Within r²SCAN with HSE06 band edges, O on the Cl site in ClErMoO4 (C2/m) (remark: 4f levels left out) is found to have a (0/+1) defect level above the top of the valence band of 1.67 eV, a (0/+1) defect level below the bottom of the conduction band of 2.09 eV, a (-1/0) defect level above the top of the valence band of 1.92 eV and a (-1/0) defect level below the bottom of the conduction band of 1.84 eV. A substitutional O impurity at the As site in monoclinic AsSi (4i Wyckoff site with reduced coordinates (0.33, 0, 0.33)) was studied in hybrid DFT (HSE06), where its (-1/+1) defect level above the top of the valence band equals 0.41 eV and its (-1/+1) defect level below the bottom of the conduction band equals 1.11 eV. Within r²SCAN+rVV10 with HSE06 band edges, a substitutional Ni impurity at the Cu site in AlCu2InTe4 (I-42m) (at the allowed chemical potentials that minimize its formation energy) (remark: further charges may be stable) is found to have an E_f(q = +2, EF = E_VBM) of 1.22 eV, an E_f(q = +1, EF = E_VBM) of 0.29 eV, an E_f(q = 0, EF = E_VBM) of 0.70 eV and an E_f(q = -1, EF = E_VBM) of 1.80 eV. The (01-12) face of Cd2HgO3 (R-3m) (outermost layer Cd, subsurface O, from the bulk band edges) was studied in DFT (r2SCAN), where its VBM depth below vacuum equals 4.91 eV. Within r²SCAN+rVV10, the (0001) face of H6Na2O6Sn (R-3) (outermost layer 3 H, subsurface 3 O, from the bulk band edges) is found to have a CBM depth below vacuum of 1.48 eV. Within DFT (r2SCAN), a complex of a substitutional Zn impurity at the Al site and a substitutional La impurity at the Al site in alpha-Al2O3 (remark: La_Al–Zn_Al(+3) may not be converged; the host may rearrange around La_Al–Zn_Al(+3)) is found to have an association energy for La_{Al}^{••} + Zn_{Al}^{•} -> (La_{Al}–Zn_{Al})^{•••} (energy cost of separating the pair) of -0.40 eV. Within DFT (r2SCAN), a neutral vacancy on the Y sublattice in PSY (Pnma) (Y-rich chemical potential, lattice site 4c, frac. coords. [0.01, 0.25, 0.15]) is found to have a defect formation energy (no ionic relaxation) of 7.99 eV. Within r²SCAN+rVV10, the (100) surface of UTeSe (Pnma) (ending in Te over Se) is found to have a site-projected magnetic moment of the outermost U atoms of 2.24 μB. Ge on the Cd site in As4Cd2GeSi (I-4) (2a site (0, 0, 0), most favorable growth conditions for the defect) was studied in r²SCAN+rVV10 with HSE06 band edges, where its E_f(q = +2, EF = E_VBM) equals 0.23 eV, its E_f(q = +1, EF = E_VBM) equals 0.71 eV, its E_f(q = 0, EF = E_VBM) equals 1.42 eV and its E_f(q = -1, EF = E_VBM) equals 3.11 eV. The Bi self-interstitial in orthorhombic Bi2Se3 (Pnma) was studied in r²SCAN+rVV10 with HSE06 band edges, where its ZPL (h⁺ capture at q = +1) equals 0.87 eV, its relaxation energy for hole capture in charge state +1 equals 0.29 eV, its average phonon energy for hole capture in charge state +1 equals 12 meV, its lower bound on the HR factor for hole capture at charge +1 equals 24.2, its classical barrier ΔEb for non-radiative hole capture in the +1 charge state equals 0.30 eV and its luminescence peak if a centre of charge +1 captures a hole radiatively equals 0.58 eV. The (100) face of Ba4In6O13 (Iba2) (outermost layer half a layer of O, subsurface O, from the bulk band edges) was studied in DFT (r2SCAN), where its VBM depth below vacuum equals 5.43 eV. A substitutional Cl impurity at the O site in scheelite-type LuO4V was studied in r²SCAN with HSE06 band edges, where its ZPL (h⁺ capture at q = 0) equals 2.85 eV, its relaxation energy for hole capture in charge state 0 equals 0.78 eV, its average phonon energy for hole capture in charge state 0 equals 80 meV, its lower bound on the HR factor for hole capture at charge 0 equals 9.7, its classical barrier ΔEb for non-radiative hole capture in the 0 charge state equals 1.38 eV and its luminescence peak if a centre of charge 0 captures a hole radiatively equals 2.07 eV.